1. hcp-Ru STGB (10-12)[1-210] with Sc solute, one solute atom per 0.69 nm²: r²SCAN (remark: this method missed its lab check) minimum segregation energy over all sites, relative to a substitutional site in bulk Ru (negative if bound) -0.85 eV